Computed values

According to PET-MAD-S 1.6 (machine-learned potential), a neutral Rh vacancy (V(Rh)) in tetragonal Sc3RhAu2 (No. 123) (24-atom cell, from the pure elements) has a defect formation energy of 2.84 eV.
According to PET-OMat-S (machine-learned potential), a neutral Sc vacancy (V(Sc)) in monoclinic CaSc2Cu9 (No. 12) (36-atom cell, from the pure elements) has a defect formation energy of 1.79 eV.
According to HSE06, neutral antisite Sr on the Al sublattice (Sr(Al)) in trigonal Sr3NbAl2O9 (No. 164) (45-atom cell, from the pure elements) (remark: doubtful: it includes the strain energy of another functional's geometry) has a defect formation energy of 7.76 eV.
At the PBEsol level, a neutral Ni-on-Nb antisite in Nb2Ni3Si (R-3m) (24-atom cell, from the pure elements) shows a defect formation energy of 0.13 eV.
According to SevenNet-0 (machine-learned potential), a neutral interstitial Cu atom (Cu(i)) in rhombohedral Tl2O (No. 166) (24-atom cell, O-rich) (remark: doubtful: it includes the strain energy of another functional's geometry) has a defect formation energy of 0.91 eV.
At the HSE06 level, the neutral P self-interstitial (P(i)) in rhombohedral In7GaP4As4 (No. 160) (48-atom cell, from the pure elements) (remark: doubtful: it includes the strain energy of another functional's geometry) shows a defect formation energy of 2.79 eV.
According to r2SCAN, a neutral Pt vacancy in HfPt2O6 (P-31m) (27-atom cell, from the pure elements) has a defect formation energy of 5.01 eV.
According to vdW-DF2, a neutral vanadium vacancy (Vac(V)) in triclinic SrBiVO5 (No. 2) (32-atom cell, from the pure elements) (remark: doubtful: it includes the strain energy of another functional's geometry) has a defect formation energy of 12.17 eV.
According to PBEsol, a neutral Ti interstitial in ScTi3 (P63/mmc) (24-atom cell, Ti-rich) has a defect formation energy of 2.17 eV.
According to PET-OMAD-S (machine-learned potential), a neutral S vacancy (V(S)) (site 8 of 8) in trigonal ZrWMo2S8 (No. 156) (36-atom cell, from the pure elements) (remark: doubtful: it includes the strain energy of another functional's geometry) has a defect formation energy of 2.41 eV.
According to PBEsol, a neutral Sn vacancy (next to 1 Ge and 3 Sn) in Sn3Ge3Si2 (R3m) (32-atom cell, from the pure elements) has a defect formation energy of 0.20 eV.
At the PBEsol level, a neutral La vacancy (V(La)) (site 1 of 3) in hexagonal La7Ir3 (No. 186) (40-atom cell, Ir-rich) shows a defect formation energy of 1.97 eV.
At the r2SCAN level, neutral antisite Te on the In sublattice (Te(In)) (6-fold site) in monoclinic In2Ga2S3Te (No. 6) (32-atom cell, from the pure elements) shows a defect formation energy of 2.25 eV.
At the r2SCAN level, a neutral Ir vacancy (8-fold site) in Hf4FeIr3 (I4/mmm) (32-atom cell, from the pure elements) (remark: doubtful) shows a defect formation energy of 2.99 eV.
At the HSE06 level, a neutral Cu vacancy (next to 3 Ag and 9 Cu) in Ag3Cu2Al3 (P3m1) (32-atom cell, from the pure elements) (remark: doubtful: it includes the strain energy of another functional's geometry) shows a defect formation energy of 0.74 eV.
At the LDA level, a neutral Al vacancy (site 1 of 2) in Al4ZrTiO10 (Amm2) (48-atom cell, from the pure elements) (remark: doubtful: it includes the strain energy of another functional's geometry) shows a defect formation energy of 13.35 eV.
At the PBEsol+D3(BJ) level, a neutral Te vacancy (V(Te)) (site 1 of 4) in monoclinic CdZn4SeTe4 (No. 8) (30-atom cell, from the pure elements) (remark: doubtful: it includes the strain energy of another functional's geometry) shows a defect formation energy of 3.33 eV.
At the PET-OMat-S (machine-learned potential) level, a neutral Co vacancy in Fe2CoGe (P4/mmm) (32-atom cell, from the pure elements) shows a defect formation energy of 0.95 eV.
According to r2SCAN, a neutral Sb vacancy (V(Sb)) in rhombohedral Ti2SbS (No. 160) (52-atom cell, from the pure elements) (remark: doubtful) has a defect formation energy of 1.96 eV.
At the r2SCAN-L level, the neutral P self-interstitial (P(i)) in hexagonal Ta2BP (No. 194) (32-atom cell, from the pure elements) (remark: doubtful: it includes the strain energy of another functional's geometry) shows a defect formation energy of 3.90 eV.
At the PBEsol level, a neutral F vacancy (V(F)) in cubic LiTl2FeF6 (No. 225) (40-atom cell, from the pure elements) shows a defect formation energy of 3.58 eV.
According to SevenNet-0 (machine-learned potential), a neutral Te vacancy (V(Te)) in hexagonal CsLaTe2 (No. 194) (32-atom cell, from the pure elements) has a defect formation energy of 2.28 eV.
According to r2SCAN, a neutral Hf vacancy (V(Hf)) (6-fold site) in monoclinic Hf10PtSb5 (No. 5) (32-atom cell, from the pure elements) has a defect formation energy of 1.62 eV.
According to WC, a neutral Sn vacancy (site 2 of 2) in PbCdSn2Se4 (P2/m) (32-atom cell, from the pure elements) (remark: doubtful: it includes the strain energy of another functional's geometry) has a defect formation energy of 1.49 eV.
According to optB86b-vdW, a neutral Co vacancy (V(Co)) in ThCr2Si2-type SrCo2Si2 (25-atom cell, from the pure elements) (remark: doubtful: it includes the strain energy of another functional's geometry) has a defect formation energy of 1.47 eV.
According to r2SCAN, a neutral Rb vacancy (V(Rb)) (next to 6 K, 2 Rb and 6 Sb) in rhombohedral Rb3K2AgSb2 (No. 166) (32-atom cell, from the pure elements) has a defect formation energy of 1.08 eV.
According to HSE06, a neutral Ga vacancy (V(Ga)) in trigonal RbGaBiH (No. 156) (36-atom cell, from the pure elements) (remark: doubtful: it includes the strain energy of another functional's geometry) has a defect formation energy of 1.67 eV.
According to PET-OMat-S (machine-learned potential), a neutral interstitial H atom (H(i)) in tetragonal Co5Se8 (No. 119) (26-atom cell, Se-rich) has a defect formation energy of 0.21 eV.
According to PBEsol, neutral antisite Hf on the Sn sublattice (Hf(Sn)) in a sheet of Hf2SnSe6 (36-atom cell, from the pure elements) has a defect formation energy of -3.40 eV.
According to PET-OMat-S (machine-learned potential), a neutral Se vacancy (V(Se)) in tetragonal CaCu2Bi2O4Se2 (No. 139) (33-atom cell, from the pure elements) (remark: doubtful: it includes the strain energy of another functional's geometry) has a defect formation energy of 1.15 eV.
At the HSE06 level, a neutral Sn-on-Cu antisite (site 1 of 2) in AgCu4AuSn2 (Amm2) (32-atom cell, from the pure elements) (remark: doubtful: it includes the strain energy of another functional's geometry) shows a defect formation energy of 1.54 eV.
At the mBEEF level, a neutral Se vacancy (V(Se)) (next to 4 Sc) in rhombohedral MgYSc4Se8 (No. 160) (28-atom cell, from the pure elements) (remark: doubtful: it includes the strain energy of another functional's geometry) shows a defect formation energy of 4.53 eV.